compound  space group  system  functional  remark  result
γ-erbium disilicate  -  -  r²SCAN  4f levels left out  computed band gap Eg 5.62 eV
C2 Ir1 V4  Cmcm, no. 63  -  r²SCAN  -  cell volume per atom 11.3 Å^3/atom
Cd1 S1 Se4 Zn4  I-4, no. 82  neutral vacant zinc site  r2SCAN+rVV10  -  vacancy-induced Δμ_tot 0.00 μB
Co1 Fe9 Mn3  P1, no. 1  -  r²SCAN  -  total magnetic moment per atom 2.20 Bohr magnetons per atom
Cr1 Hg11 Mg4 S16 (110) surface  I-42m, no. 121  -  r2SCAN+rVV10  perhaps lowered by a distortion  specific surface energy 0.55 J/m^2
Al1 N1 O2 Zn2  Cmc2₁, no. 36  -  derived from HSE06, and from the study of self-trapping (r2SCAN, with the carrier's self-interaction removed), with any spin-orbit correction  -  computed separation of the self-trapped hole level from the CBM (any SOC correction included in the gap) 2.30 eV
Ho2 Tl3 (210) surface  P4/m, no. 83  -  r²SCAN  -  specific surface energy 0.82 J/m^2
BaGeF6  R-3m  -  r2SCAN+U  -  bulk modulus 60 GPa
As1 Na3 Se3  P2₁3, no. 198  elements: metals  r2SCAN+rVV10  -  formation energy of the most stable exchange antisite pair 0.55 eV
As7 Ga8 Sb1  F-43m, no. 216  -  r²SCAN  -  shear modulus G 45 GPa; E-modulus 111 GPa
Cu1 In1 La2 Se5  Pnma, no. 62  -  HSE06  -  computed band gap Eg 1.41 eV
As1 O4 Tm1  I4₁/amd, no. 141  -  HSE06  4f levels left out  computed minimum direct band gap 6.04 eV; computed band gap in the presence of spin-orbit coupling 6.04 eV